At the HSE06 level, V₂CSi [Pmn2₁] shows a DOS within ~0.2 eV of E_F of 0.276 states/eV per atom.
According to PBEsol+SOC, Sn₂AgNi₂Pd [Cmmm] has a DOS within ~0.2 eV of E_F of 0.522 states/eV per atom.
According to HISS, LiSe₈ [P1̄] has a DOS within ~0.2 eV of E_F of 0.167 states/eV per atom.
According to PBEsol+SOC, TaTiSi₃C₅ [P3m1] has a DOS within ~0.2 eV of E_F of 0.389 states/eV per atom.
According to PBEsol, Mn₂NbHf [P4/mmm] has a DOS within ~0.2 eV of E_F of 0.799 states/eV per atom, a Fermi velocity averaged over the Fermi surface of 3.663 10⁵ m/s, a degree of spin polarisation around E_F of -13.69 %, a Hill-averaged shear modulus G_H of 82.73 GPa, an E_VRH of 218.7 GPa and a single-crystal elastic constant C11 of 385.5 GPa.
According to TPSS, L12 Ir₃Ti [Pm3̄m] has a DOS within ~0.2 eV of E_F of 0.683 states/eV per atom and a Fermi velocity averaged over the Fermi surface of 4.734 10⁵ m/s.
According to PBEsol, Ga₃InN₃As [P3m1] (using the InAl₃N₃As cell parameters) has a DOS within ~0.2 eV of E_F of 0.120 states/eV per atom.
According to optB88-vdW, Cu₃Si [Pm3̄m] has a DOS within ~0.2 eV of E_F of 0.309 states/eV per atom and a Fermi velocity averaged over the Fermi surface of 9.603 10⁵ m/s.
According to optPBE-vdW, LiAgSrGe₂ [I4̄m2] has a DOS within ~0.2 eV of E_F of 0.352 states/eV per atom.
At the HSE06 level, ZrHf₃CN₃ [Pmm2] (remark: doubtful: the k-mesh, or the interpolation on it, may be too coarse) shows a DOS within ~0.2 eV of E_F of 0.240 states/eV per atom.
According to HISS+SOC, Cu₂Te₂S [C2/m] (using the Ag₂Te₂S cell parameters) (remark: doubtful: a control may not isolate what it is meant to, or may not be quite as described) has a DOS within ~0.2 eV of E_F of 0.350 states/eV per atom.
At the TASK level, NiBaSe₃ [P6₃/mmc] shows a DOS within ~0.2 eV of E_F of 0.398 states/eV per atom.
According to LDA, GeSi6C [R3m] (at 15 GPa) has a DOS within ~0.2 eV of E_F of 0.098 states/eV per atom.
According to LDA, GaZn₂Pd₄Mg [P4/mmm] has a DOS within ~0.2 eV of E_F of 0.297 states/eV per atom.
At the OFR2 level, ScHfN2 [P63/mmc] shows a DOS within ~0.2 eV of E_F of 0.281 states/eV per atom.
According to AM05, Ag₄Ti₃Sc [I4mm] has a DOS within ~0.2 eV of E_F of 0.705 states/eV per atom.
According to BEEF-vdW, CuTa [Cmcm] has a DOS within ~0.2 eV of E_F of 0.701 states/eV per atom and a Fermi velocity averaged over the Fermi surface of 3.964 10⁵ m/s.
At the LDA level, Ag₅Ni [Cmmm] shows a DOS within ~0.2 eV of E_F of 0.399 states/eV per atom.
According to LDA, K₂Rb₃CsAs₂ [P3m1] (ε_[0001] = +1%, uniaxial) has a DOS within ~0.2 eV of E_F of 0.624 states/eV per atom.
According to r2SCAN, CaMg₃ [P6₃/mmc] has a DOS within ~0.2 eV of E_F of 0.563 states/eV per atom.
According to mBEEF, Zn₅AgNi [P4/mmm] has a DOS within ~0.2 eV of E_F of 0.350 states/eV per atom.
According to vdW-DF2, Co₂NbZr₂ [Immm] has a DOS within ~0.2 eV of E_F of 1.046 states/eV per atom.
According to HSE06, PdAu5 [Cmmm] (on the lattice of NiAu5) has a DOS within ~0.2 eV of E_F of 0.232 states/eV per atom.
According to LDA, Pd₂Ta [Immm] has a DOS within ~0.2 eV of E_F of 0.591 states/eV per atom and a Fermi velocity averaged over the Fermi surface of 5.107 10⁵ m/s.
According to PBEsol+SOC, NiIrCaSi₂ [I4̄m2] has a DOS within ~0.2 eV of E_F of 0.546 states/eV per atom.
According to r2SCAN+rVV10, FePb₂O₂F₂ [I4/mmm] has a DOS within ~0.2 eV of E_F of 0.103 states/eV per atom, a degree of spin polarisation around E_F of -52.69 % and a highest spin moment of any atom of 3.453 Bohr magnetons.
According to HSE06, GaAg₂Zr [I4/mmm] has a DOS within ~0.2 eV of E_F of 0.408 states/eV per atom and a Fermi velocity averaged over the Fermi surface of 5.728 10⁵ m/s.
At the WC level, TiTaSi₂As₂ [P4mm] shows a DOS within ~0.2 eV of E_F of 0.270 states/eV per atom.
At the PBEsol level, ordered AuIn₀.₂Al₀.₈ [P4/mmm] shows a DOS within ~0.2 eV of E_F of 0.341 states/eV per atom.
According to PBEsol, Zn₂Au₅Ag [I4/mmm] has a DOS within ~0.2 eV of E_F of 0.328 states/eV per atom.
According to vdW-DF, AgRh₂La₂ [P2/m] ((001) in-plane biaxial strain of -1.2%) has a DOS within ~0.2 eV of E_F of 0.552 states/eV per atom.
According to r2SCAN, Zn₂Co₂Ge [P3̄m1] (ε_[112̄0] = -1.6%, uniaxial) has a DOS within ~0.2 eV of E_F of 0.574 states/eV per atom, an elastic strain energy of 1.837 meV atom⁻¹ and an axial stress under uniaxial loading (tensile positive) of -2.688 GPa.